{"compound": "Sn2Zn3O5", "space_group": "Imm2", "method": "AM05", "conduction-band effective mass [mₑ]": 0.53}
{"compound": "Al2PAs", "space_group": "R3m", "method": "HSE06@PBE", "calculated smallest direct gap [eV]": 2.997}